crystal & symmetry & theory & result & experimental value \\
\hline
TaFe$_{4}$In & F$\bar{4}$3m & r²SCAN & cell volume per atom 13.8 Å³/atom & - \\
copper(II) sulfate & P$\bar{1}$ & r²SCAN & S–O nearest-neighbor distance 1.48 angstrom; Cu–O nearest-neighbor distance 1.90 angstrom & - \\
lithium sodium tetraborate & Fdd2 & r²SCAN & modulus of elasticity in shear 46.0 GPa; elastic modulus 112 GPa; Poisson's ratio 0.22; density 2.57 g/cc; bulk modulus of elasticity 64.0 GPa; universal anisotropy factor A$_{U}$ 1.3 & density = 2.563 g/cm³ (calculated from X-ray cell, X-ray diffraction) \\
La2Co2Zn15 & R-3m & r²SCAN & shortest Co–Co bond length 2.43 angstrom; shortest Zn–Zn bond length 2.49 angstrom; La–Co nearest-neighbor distance 3.18 angstrom & - \\
CaAu$_{3}$Ga$_{4}$ & P4/mmm & r²SCAN & intensity reflection coefficient at 450 nm 64 %; intensity reflection coefficient at 550 nm 63 %; intensity reflection coefficient at 633 nm 66 %; intensity reflection coefficient at 650 nm 69 % & - \\
C$_{2}$O$_{2}$Cl$_{4}$ & P2$_{1}$/c & r2SCAN+rVV10 & conduction-band effective mass 7° off the bc-plane normal 5.3 m_0; effective electron mass in the b direction 7.0 m_0; electron effective mass along a direction 7° from [001] 12 m_0 & - \\
K$_{2}$SrZn$_{3}$F$_{12}$ & R$\bar{3}$m & r²SCAN & Zn atomic magnetic moment μ(Zn) 0.22 μ_B & - \\
AuAl & Pnma & r²SCAN & Al-site V$_{zz}$ -1.16 ×10²¹ V/m²; EFG asymmetry parameter η at the Al site 0.51; magnitude of C$_{Q}$(Al) 4.11 MHz; highest Al NQR frequency 1.18 MHz & - \\
CoIr$_{2}$Zn & R3m & r²SCAN & bulk modulus K 254 GPa & - \\
MgZr & Pmmn & r²SCAN & ρλ along the worst axis 46.3 ×10⁻¹⁶ Ω m² & - \\
CsMgUBr$_{6}$ & P$\bar{3}$1c & r2SCAN+U & in-plane (ab) electron effective mass 4.2 m_0 & - \\
pyrochlore Eu$_{2}$Ir$_{2}$O$_{7}$ & - & r²SCAN & formation energy from the elements -2.00 eV per atom & - \\
ordered CoGa$_{0.5}$Al$_{0.5}$ & P4/mmm & r²SCAN & interband contribution to ε$_{2}$ at 3 eV 8.6; interband contribution to ε$_{2}$ at 5 eV 9.3 & - \\
CaMoON2 & P1 & r²SCAN & Mo–N nearest-neighbor distance 1.74 angstrom; Mo–O nearest-neighbor distance 1.91 angstrom; Ca–O nearest-neighbor distance 2.30 angstrom & - \\
Sn(BF$_{4}$)I & C2/m & r2SCAN+rVV10 & formation energy from the elements -2.37 eV per atom & - \\
In3GaO6 & R-3 & r²SCAN & average electron effective mass 0.22 m_0 & - \\